Ca1 H1 Mg1 Sb1 in P4/nmm by r2SCAN meta-GGA → E_form -0.75 eV/atom
Ag3PS4 (silver orthothiophosphate) in Pmn2_1, (100)-plane biaxial strain: -1% by DFT (PBEsol) → energy relative to the unstrained structure 1.130 meV atom⁻¹, ⟨σ_∥⟩ (tension positive) -0.873 GPa